Calculated properties

Q: What does the study of adsorption in BEEF-vdW (on RPBE's structures) give for the (10-12) surface plane of MgHf2N3 (P-3m1, trigonal) (slab: large)?
A: The Bayesian error estimate σ for the adsorption energy of hydrogen (BEEF-vdW) is 0.25 eV.

Q: What does the study of adsorption in BEEF-vdW (on RPBE's structures) give for the (0001) surface plane of Pt3Te2 (R-3m, rhombohedral) (slab: large)?
A: The Bayesian error estimate σ for the adsorption energy of hydrogen (BEEF-vdW) is 0.12 eV, the standard deviation σ_BEEF of the binding energy of adsorbed OOH is 0.32 eV and the σ_BEEF-vdW(ΔE_ads(H) − ΔE_ads(OOH)) is 0.23 eV.

Q: What does the study of adsorption in BEEF-vdW (on RPBE's structures) give for the (0001) surface of TaNbS4 (P-6m2) (slab: large)?
A: The Bayesian error estimate σ for the adsorption energy of hydrogen (BEEF-vdW) is 0.13 eV.

Task: estimate the the study of adsorption in BEEF-vdW (on RPBE's structures) result for the (100) surface plane of cubic AlV2O4 (slab: large).
Answer: Bayesian error estimate σ for the adsorption energy of hydrogen (BEEF-vdW) 0.12 eV

Task: estimate the the study of adsorption in BEEF-vdW (on RPBE's structures) result for the (100) surface plane of Ni3IrAs3Se5 (P1, triclinic) (slab: large).
Answer: Bayesian error estimate σ for the adsorption energy of hydrogen (BEEF-vdW) 0.12 eV, Bayesian error estimate σ for the adsorption energy of sulfur (BEEF-vdW) 0.19 eV and spread of the difference between the H* and S* binding energies across the BEEF-vdW ensemble 0.19 eV

Task: estimate the the study of adsorption in BEEF-vdW (on RPBE's structures) result for the (110) surface plane of Pd3PtB2 (P2_1, monoclinic) (slab: large).
Answer: Bayesian error estimate σ for the adsorption energy of hydrogen (BEEF-vdW) 0.09 eV, Bayesian error estimate σ for the adsorption energy of sulfur (BEEF-vdW) 0.15 eV and spread of the difference between the H* and S* binding energies across the BEEF-vdW ensemble 0.10 eV

Q: What does the study of adsorption in BEEF-vdW (on RPBE's structures) give for the (001) surface plane of TiAl2Si (Pmma, orthorhombic)?
A: The Bayesian error estimate σ for the adsorption energy of hydrogen (BEEF-vdW) is 0.11 eV, the Bayesian error estimate σ for the adsorption energy of nitrogen (BEEF-vdW) is 0.45 eV and the spread of the difference between the H* and N* binding energies across the BEEF-vdW ensemble is 0.37 eV.

Q: What does the study of adsorption in BEEF-vdW (on RPBE's structures) give for the (01-117) surface of Ag4ScSn3Te8 (R-3m)?
A: The Bayesian error estimate σ for the adsorption energy of hydrogen (BEEF-vdW) is 0.09 eV, the standard deviation σ_BEEF of the binding energy of adsorbed CO is 0.17 eV and the σ_BEEF-vdW(ΔE_ads(H) − ΔE_ads(CO)) is 0.20 eV.

Task: estimate the the study of adsorption in BEEF-vdW (on RPBE's structures) result for the (110) surface of Ni2TiGe (Fm-3m) (slab: large).
Answer: Bayesian error estimate σ for the adsorption energy of hydrogen (BEEF-vdW) 0.05 eV, Bayesian error estimate σ for the adsorption energy of nitrogen (BEEF-vdW) 0.32 eV and spread of the difference between the H* and N* binding energies across the BEEF-vdW ensemble 0.29 eV

Q: What does the study of adsorption in BEEF-vdW (on RPBE's structures) give for the (100) surface plane of Ni7RhAs7Se8S (P1, triclinic) (slab: large)?
A: The Bayesian error estimate σ for the adsorption energy of hydrogen (BEEF-vdW) is 0.09 eV, the Bayesian error estimate σ for the adsorption energy of sulfur (BEEF-vdW) is 0.22 eV and the spread of the difference between the H* and S* binding energies across the BEEF-vdW ensemble is 0.20 eV.

Q: What does the study of adsorption in BEEF-vdW (on RPBE's structures) give for the (001) surface plane of IrPd21Ge8Te6 (Cm, monoclinic)?
A: The Bayesian error estimate σ for the adsorption energy of hydrogen (BEEF-vdW) is 0.26 eV, the Bayesian error estimate σ for the adsorption energy of sulfur (BEEF-vdW) is 0.14 eV and the spread of the difference between the H* and S* binding energies across the BEEF-vdW ensemble is 0.15 eV.

Task: estimate the the study of adsorption in BEEF-vdW (on RPBE's structures) result for the (10-10) surface of IrPd7Bi2Sb6 (P-3m1).
Answer: Bayesian error estimate σ for the adsorption energy of hydrogen (BEEF-vdW) 0.10 eV, Bayesian error estimate σ for the adsorption energy of sulfur (BEEF-vdW) 0.14 eV and spread of the difference between the H* and S* binding energies across the BEEF-vdW ensemble 0.11 eV

Task: estimate the the study of adsorption in BEEF-vdW (on RPBE's structures) result for the (001) surface plane of MoMn7As4 (P4mm, tetragonal) (slab: large).
Answer: Bayesian error estimate σ for the adsorption energy of hydrogen (BEEF-vdW) 0.12 eV, Bayesian error estimate σ for the adsorption energy of nitrogen (BEEF-vdW) 0.32 eV and spread of the difference between the H* and N* binding energies across the BEEF-vdW ensemble 0.24 eV

Q: What does the study of adsorption in BEEF-vdW (on RPBE's structures) give for the (101) surface plane of CaCu4Zn5In2 (P4/mbm, tetragonal) (slab: large)?
A: The Bayesian error estimate σ for the adsorption energy of hydrogen (BEEF-vdW) is 0.11 eV.

Task: estimate the the study of adsorption in BEEF-vdW (on RPBE's structures) result for the (100) surface of Pr12Ni6Tl (Im-3).
Answer: Bayesian error estimate σ for the adsorption energy of hydrogen (BEEF-vdW) 0.13 eV, standard deviation σ_BEEF of the binding energy of adsorbed CO 0.22 eV and σ_BEEF-vdW(ΔE_ads(H) − ΔE_ads(CO)) 0.28 eV